| crystal | symmetry | theory | result |
|---|---|---|---|
| Sc5Zr3N8(01-12) surface | R-3m | r2SCAN | E_surf 1.51 J m⁻² |
| ordered Zr13.5Ti0.5Te13 | P-6m2 | r2SCAN | formation energy from the elements -0.95 eV/atom |
| Ba2Ga7Sn | P4mm | r2SCAN+rVV10 | bulk modulus B 54 GPa |
| Zn24PaV15O64 | Cm | r2SCAN | V/N 11.2 Å3/atom |